DFT results

| crystal | system | functional | remark | minimum O–host separation [Å] | N_c of O |
|---|---|---|---|---|---|
| single O atom inserted into amorphous Ti47N33O20 | cell average, transition state limiting the easiest long-range path | DFT-r2SCAN | a learned potential made the glass | 1.91 | 3.3 |